PBE0-D3(BJ) on r²SCAN+rVV10 geometries gives the reaction Ga-O + CH3OH → Ga-OCH3 + H-O of one molecule with one Ga-O bond in amorphous InGaZnO4 (at one 1.84 Å bond picked for a low product, with the attacked Ga bonded to 4 O, and the leaving O to 2 Ga and 1 Zn at angles of 111° and 123° to the bond) (remark: not checked against measurements; a learned potential made the glass; other bonds change too; the search is unsure in glasses with a metal) a pre-reactive complex energy relative to the separated reactants (free molecule and empty glass) of 0.49 eV.

r2SCAN meta-GGA predicts that S substituting for Sc at the coincidence interface of Al3Sc(111) with N-terminated wurtzite AlN(000-1) (substituting on the most open Sc site, one solute atom per 1.16 nm², matched at 4:13 surface cells, rotated by 13.9°, AlN strained by 3.2% and 3.2%) (remark: not checked against measurements; an idealized interface, with no sites tried inside the AlN; the solute relaxes over 1 Å off that site) has an E$_{seg}$ vs. substitutional solute in bulk Al$_{3}$Sc (E$_{seg}$ < 0: segregation favored) of -2.33 eV.

HISS + one-dimensional multiphonon theory with HSE06 coupling gives a Hg-on-Sn substitution in tetragonal rutile SnO$_{2}$ (spin state with total moment 1 μB for defect charge +1 and 2 μB for defect charge 0) (remark: other routes probably dominate; such values missed their lab check badly, and real capture can be far faster) a direct NMP electron capture cross section, 300 K, charge state +1 of 1.7e-21 cm² and a direct multiphonon hole capture cross-section at 300 K, charge state 0 of 4e-18 cm².

HSE06 hybrid DFT predicts that a Pd-on-Bi substitution in paraguanajuatite (Bi$_{2}$Se$_{3}$) has a shortest Pd–Se bond length, q = +1 of 2.52 Å, a distance of the Pd atom from the lattice site, charge +1 of 0.36 Å, a shortest Pd–Se bond length, q = 0 of 2.52 Å, a distance of the Pd atom from the lattice site, charge 0 of 0.31 Å, a shortest Pd–Se bond length, q = -1 of 2.50 Å and a distance of the Pd atom from the lattice site, charge -1 of 0.32 Å.

harmonic transition-state theory on rev-vdW-DF2 predicts that the reaction Ni(acac)2* → Ni(CH3C(O)CHC(CH2)O)(acac)* + H* on Ni/Si-terminated NiSi(111) precovered with 5.2 Cl per nm² (1.54 nm² cell, acac: acetylacetonate) (remark: this method missed its lab check on clean surfaces' barriers; the layer rearranges into a higher form than its reference, and a lower one may exist; the search may have missed a lower arrangement of the layer; may be too fast, as any rise to the separated fragments isn't counted) has a log10(k$_{1}$/s⁻¹), forward step, T = 200 °C of 0.5, a log10(k$_{1}$/s⁻¹), forward step, T = 300 °C of 2.6 and a log10(k$_{1}$/s⁻¹), forward step, T = 400 °C of 4.1.

r2SCAN meta-GGA gives a complex of an interstitial Be atom and a B-on-Ga substitution in hexagonal GaN (charge 0, C1 but nearly Cs symmetry, local vibrational mode: the 7th highest of 13, mostly of atoms other than the defect's B and Be, in a phonon gap) a kinetic energy distribution (KED) fraction for the more strongly contributing of 2 N atoms located 1.52 Å from the defect B of 0.39, a mode kinetic energy fraction on N at 1.52 Å from the defect B atom (lower value of 2 such neighbors) of 0.37 and a normalized kinetic energy distribution (KED) weight in the mode for a neighboring N atom 1.43 Å away from the defect's B of 0.07.

RPBE on r²SCAN geometries gives dissolved Os in RhSi in Pnma (rich limits set by the pure elements or spontaneous vacancies, ignoring other compounds) (remark: not checked against measurements) a Q$_{int}$ (equilibrium, Rh-rich, from the most stable site) of 3.84 eV and a Q$_{int}$ (equilibrium, Si-rich, from the most stable site) of 5.43 eV.

rev-vdW-DF2 predicts that an ordered monolayer of the carboxylic acid C7H6O2 (R-COOH → RCOO* + ½ H2, R = phenyl) on Ti(0001) (clean surface) (coverage 3.85 molecules nm⁻², 2 per surface cell) (remark: this kind of calculation missed its lab check; r2SCAN+rVV10's magnetism here may be an artefact; a carboxylate has bent over, and binds through its carbon too; without spin, though the layer may be magnetic) has a d$_{SAM}$ (top uncoated-surface atom to top adsorbate atom, excl. H) of 5.8 Å.